Calculated properties

DFT-HSE06 predicts that Co$_{2}$Te$_{3}$O$_{7}$(SeO$_{3}$) (Pnma, #62) has a calculated least direct gap of 3.79 eV and a calculated band gap with spin-orbit coupling of 3.69 eV. DFT-r2SCAN predicts that Ca$_{3}$Ce$_{2}$NpN$_{6}$ (C2/m, #12) has an energy above hull of 0.0 meV/atom, a cohesive energy of 5.46 eV/atom, a density of 6.41 g/cm³ and a formation energy with spin-orbit coupling of -1.530 eV/atom. DFT-r2SCAN predicts that Sr$_{2}$Pd$_{3}$ZnGe$_{4}$ (P$\bar{4}$m2, #115) has a mean Bader basin volume (Sr) of 18.2 Å³, a mean Bader basin volume (Pd) of 21.8 Å³, a mean Bader basin volume (Zn) of 16.2 Å³ and a mean Bader basin volume (Ge) of 20.1 Å³. DFT-r2SCAN gives LaMn$_{2}$P$_{2}$ (I4/mmm, #139) a reflectance (450 nm) of 42 %, a reflectance (550 nm) of 43 %, a reflectance (633 nm) of 42 % and a reflectance (650 nm) of 42 %. DFT-r2SCAN predicts that CaMg3Si3O10 (P-1) has a mean Bader charge (Ca) of 1.64 e, a mean Bader charge (Mg) of 1.76 e, a mean Bader charge (Si) of 3.31 e and a mean Bader charge (O) of -1.69 e. DFT-r2SCAN predicts that Pd$_{3}$Pt$_{4}$Ge (I4/mmm, #139) has a resistivity times mean free path along worst axis of 22.5 ×10⁻¹⁶ Ω m². DFT-r2SCAN predicts that Mg$_{3}$ZrTi$_{2}$N$_{6}$ (C2/m, #12) has a mean Bader charge (Mg) of 1.72 e, a mean Bader charge (Zr) of 2.32 e, a mean Bader charge (Ti) of 2.07 e and a mean Bader charge (N) of -1.94 e. r2SCAN+rVV10 gives Sr2LaIr (Amm2) a colour CIELAB (L*) of 78, a colour CIELAB (a*) of 1, a colour CIELAB (b*) of 4 and a colour CIELAB (C*) of 4. r2SCAN+rVV10 predicts that C22H16N2O2 (P-1) has an energy above hull of 142 meV/atom, a cohesive energy of 5.42 eV/atom and a density of 1.54 g/cm³. r2SCAN+rVV10 predicts that CaZn$_{2}$Sb$_{2}$ (P$\bar{3}$m1, #164) has an energy above hull of 0.0 meV/atom, a cohesive energy of 2.79 eV/atom, a density of 5.48 g/cm³ and a formation energy with spin-orbit coupling of -0.552 eV/atom. DFT-r2SCAN gives NiAuZn$_{4}$ (C2/m, #12) an absorption of a small sphere in water (400 to 700 nm) of 14 μm²/μm³ and an absorption of a small sphere in water (700 to 1350 nm) of 4.6 μm²/μm³. DFT-r2SCAN predicts that La$_{2}$MgZn$_{3}$Ga$_{4}$ (P$\bar{4}$m2, #115) has an energy of formation of -0.6 eV/atom.